r2SCAN+U predicts that tetragonal CaMg30FeO32 (P4/mmm, No. 123) has a Fe–O nearest-neighbor distance of 2.01 angstrom, a Mg–O nearest-neighbor distance of 2.01 angstrom and a Ca–O nearest-neighbor distance of 2.21 angstrom. DFT-r2SCAN predicts that Zr5NbRu4 (P4/mmm) has a CIELAB lightness L* of 78, a colour parameter a* of 2, a CIELAB b* of 3 and a C* value in CIELAB color space of 4. r2SCAN+rVV10 gives triclinic C12H19NOZn (P-1, No. 2) a modulus of rigidity of 4.2 GPa, a Young's modulus E of 11.3 GPa, a Poisson ratio (ν) of 0.35, a density ρ of 1.49 g/cm³, an inverse volume compressibility of 11.9 GPa and an elastic anisotropy (universal index) of 4.0. DFT-r2SCAN gives Nb3Ru4Zn (I4/mmm) a mean net atomic charge of Nb from Bader analysis of 1.22 e, a mean net atomic charge of Ru from Bader analysis of -0.98 e and a mean net atomic charge of Zn from Bader analysis of 0.24 e. DFT-r2SCAN predicts that tetragonal CaPd7Te2 (I4/mmm, No. 139) has a CIELAB lightness L* of 78, a colour parameter a* of -6, a CIELAB b* of 5 and a C* value in CIELAB color space of 7. DFT-r2SCAN predicts that PtZn6Ga12 (R-3) has an absorptive part of the interband relative permittivity at 0.5 eV of 160, an absorptive part of the interband relative permittivity at 0.75 eV of 108, an absorptive part of the interband relative permittivity at 1 eV of 86, an absorptive part of the interband relative permittivity at 1.25 eV of 66, an absorptive part of the interband relative permittivity at 1.5 eV of 48 and an absorptive part of the interband relative permittivity at 2 eV of 33. When RuSe2 (Pa-3) is measured, the optical gap is 1.0 eV (300 K, direct). DFT-HSE06 predicts that RuSe2 (C2/m) has a calculated Eg (direct) of 0.98 eV and a bandgap calculated with spin–orbit coupling (SOC) of 0.67 eV. DFT-r2SCAN predicts that CaLaRu2Si2 (P4mm) has a Re εr at 633 nm wavelength of 7.8 and an imaginary part of the dielectric function at 633 nm of 22.